First-principles data

When CH2CHCH2 on Ni-terminated δ-Ni2Si(100) (b < a < c setting) with 11.5 Si nm⁻² preadsorbed (periodic surface cell of 1.05 square nanometres) is calculated with rev-vdW-DF2 (remark: the surface itself rearranges), the net Bader charge on the adsorbate is -1.71 e, the work function change on adsorption is -0.34 eV and the highest harmonic wavenumber of the adsorbate is 2954 cm-1. When Mo at an interstitial site in rocksalt lead monoselenide (space group Fm-3m) is calculated with DD-RSH-CAM (remark: this charge state isn't settled), the distance from the Mo atom to its nearest neighbour, Se (charge +4) is 2.47 Å, the distance from the Mo atom to its nearest neighbour, Se (charge +3) is 2.55 Å and the distance from the Mo atom to its nearest neighbour, Se (charge +2) is 2.60 Å. When an ordered monolayer of the carboxylic acid C11H5F17O2 (R-COOH → RCOO* + ½ H2, R = 1H,1H,2H,2H-perfluorodecyl) on bare Al(111) substrate is calculated with BEEF-vdW on rev-vdW-DF2 geometries (remark: not checked against measurements; a thicker slab binds a little more weakly; a small difference, which magnifies errors), the reaction energy per added molecule (on going from 2.42 to 2.90 per nm², negative if favourable) is -2.7 eV and the reaction energy per added molecule (on going from 2.90 to 3.63 per nm², negative if favourable) is -2.3 eV. When Be on the In site in Al3InP4 (space group P-43m) (alloy with ordered site occupancies) is calculated with DD-RSH-CAM (remark: this method missed its lab check), the highest stable charge is 0.00 e and the lowest stable charge is -1 e. When an O atom (bonded to C) of intact adsorbed CO2 on amorphous HfO2 bearing 6.7 fluorine atoms per square nanometer (adsorption density 0.84 nm⁻²) is calculated with r²SCAN ΔSCF on r²SCAN+rVV10 geometries (remark: its lab check passed, but had no case like this; one small patch, and a learned potential made the glass; the surface is metastable, as it has a lower form; a bond of the surface opens; less sure, as electrons probably drifted into a level that the hole pulls down), the core-level O 1s binding energy (from the vacuum level of the adsorbate-free surface, calibrated to one measured line) is 541.28 eV, the core-level O 1s binding-energy shift (relative to the substrate's own line) is 5.65 eV and the final-state (screening) part of the O 1s shift (relative to the substrate's own line) is 2.29 eV. When an ordered monolayer of the alcohol C18H38O (R-OH → RO* + H*, R = octadecyl, H* on a surface anion) on clean rutile GeO2 (110) surface (areal density 2.8 nm⁻², 1-molecule supercell) is calculated with BEEF-vdW on rev-vdW-DF2 geometries (remark: not checked against measurements; sensitive to the slab's thickness), the reaction energy per molecule (from the uncoated surface and the gas, negative if favourable) is -2.32 eV. When a Zn atom (neighbours O at 2.01, 2.03 and 2.07 Å; H at 1.73 Å; nearest metal Zn at 3.06 Å; 1.73 Å from the defect) at an O vacancy holding one H (charge -1; as H on metal; the missing O was bonded to 1 In and 2 Zn; nearest metals Zn at 1.7 Å, In at 1.9 Å, Zn at 2.0 Å, Zn at 3.1 Å and Zn at 3.4 Å) in amorphous oxide of In and Zn in the atomic ratio 1:1 is calculated with r²SCAN (remark: such values missed their lab check; a learned potential made the glass; it may ionize in a larger cell; metals trap two of the electrons, and in HSE06 such forms are almost never as stable as charge +1), the quadrupole coupling C_Q of ⁶⁷Zn is 15.0 MHz and the field-gradient asymmetry η is 0.82. When a Zn atom (bonded to 4 O; 3.62 Å from the defect) at interstitial H (charge +1; as a hydroxyl; nearest metals Ga at 2.5 Å, Ga at 2.5 Å, Zn at 2.6 Å, In at 2.7 Å and In at 2.7 Å) in a-InGaZnO (In:Ga:Zn = 2:1:2) is calculated with HSE06 on r²SCAN geometries (remark: such values missed their lab check; a learned potential made the glass; includes a lasting rearrangement of the glass), the quadrupole coupling C_Q of ⁶⁷Zn is 25.9 MHz. When an isolated W adatom on Ag(111) under 1.5% biaxial tensile strain is calculated with r²SCAN+rVV10, the distance to the nearest Ag atom (at the easiest hop's saddle) is 2.69 Å, the height above the clean surface's outermost atom (at the easiest hop's saddle) is 2.05 Å, the Bader charge (at the easiest hop's saddle) is 0.24 e and the magnitude of its Hirshfeld spin moment (at the easiest hop's saddle) is 4.33 μB. When a parallel bilayer of Bi2Se3 in AbCaB CaBcA stacking (stacking sequence read from the bottom up, capital letters denote anions) is calculated with HSE06 on r²SCAN+rVV10 geometries (remark: not checked against measurements), the valence band maximum relative to the vacuum above (at 0.05 of the way from Γ to M) is -6.044 eV, the share of the valence band maximum on layer 1 from the bottom is 50 %, the share of the valence band maximum on layer 2 from the bottom is 50 %, the conduction band minimum relative to the vacuum above (at Γ) is -4.981 eV, the share of the conduction band minimum on layer 1 from the bottom is 50 % and the share of the conduction band minimum on layer 2 from the bottom is 50 %. We ran r²SCAN on Ir diffusion by exchange with a vacancy in NiSi2 (nickel disilicide) (space group Fm-3m) (starting pair Ir_Si–V_Si, lowest pair with Ir at Ni's site, elemental or spontaneous-vacancy rich limits, no competing compounds) (remark: this method missed its lab check; may not be converged with the cell's size; an upper bound; diffusion in real samples may be far faster) and found that its activation energy of diffusion with equilibrium vacancies (Ni-rich) is 1.63 eV and its activation energy of diffusion with equilibrium vacancies (Si-rich) is 1.80 eV. When Cd on the Ga site in Al3GaP4 (space group P-43m) (alloy with ordered site occupancies) is calculated with r²SCAN, the Bader charge of the Cd atom (defect charge +1) is 0.61 e, the Bader charge of the Cd atom (defect charge 0) is 0.60 e and the Bader charge of the Cd atom (defect charge -1) is 0.59 e. We ran r²SCAN+rVV10 on a freestanding (101)-oriented tetragonal HfO2 (P42/nmc) thin film with a thickness of 6 cation layers (indexed on a 3.6 × 3.6 × 5.2 Å cell, with 2 H2O taken up on each face, doped with 2 Y for Hf and 1 O vacancy per 45 Å² cell, dopants in the second cation layer at the face with the lower vacuum level before doping) (remark: this method missed its lab check; the doped film is only metastable with the dopants in the middle) and found that its segregation energy from the film's middle (negative if favorable) is -0.001 eV per Y. When La on the Nb site in NbN (niobium(III) nitride) (space group P-6m2) (Δμi ≤ 0 and vacancy E_f ≥ 0 as the only bounds on the rich limits, no limits from other compounds) is calculated with PBEsol on r²SCAN geometries (remark: not checked against measurements), the solution energy (Nb-rich, La from bulk La) is 3.87 eV and the solution energy (N-rich, La from bulk La) is 1.21 eV. When the aqueous cleavage of the Si-O bond of Si(OSiH3)2(CH3)-OSiH3 (a cluster model of a low-k organosilicate) by water (helped by acetic acid) (with 3 extra explicit water molecules and 1 M etchant, via an associative route) is calculated with PBE0-D3(BJ)/SMD//B3LYP-D4 (remark: this method missed its lab check; the change with temperature is unreliable), the log10 of the Eyring rate per bond in s⁻¹ (80 °C, 1 mol/L of etchant) is -2.3. When the reaction CF3CHCHC(CF3)O* → CF3CCHC(CF3)O* + H* on Al/Cu-terminated θ-CuAl2(101) is calculated with RPBE//rev-vdW-DF2, the energy of the transition state relative to the gas-phase reactant is 0.50 eV.